Computed values

* EuPdIn2 (Cmcm), (021) surface, ending in Eu over In: DFT (r2SCAN) electron work function 3.39 eV
* MnFeGe(10-10) (P-3m1, trigonal), FeGe-terminated, with 2 Mn beneath: DFT (r2SCAN) electron work function 4.56 eV
* La2Ni2Al(110) (C2/c, monoclinic), terminated by half a plane of La, with Ni beneath: DFT (r2SCAN) electron work function 2.24 eV
* Hf2Co12P7(0001) (P-6, hexagonal), HfCo6P3-terminated, with HfCo6P4 beneath: DFT (r2SCAN) electron work function 4.49 eV
* Cr3PtN(101) (P-4m2, tetragonal), CrPtN-terminated, with 2 Cr beneath: DFT (r2SCAN) electron work function 4.50 eV
* Pd3CuAl4(11-20) (R3, rhombohedral), CuAl-terminated, with Pd beneath: DFT (r2SCAN) electron work function 4.45 eV
* Sr11Mg2Si10(001) (C2/m, monoclinic), terminated by half a plane of Sr, with Si beneath: DFT (r2SCAN) electron work function 2.91 eV
* MgTiCo4 (F-43m), (100) surface, ending in Mg over 2 Co: DFT (r2SCAN) electron work function 3.64 eV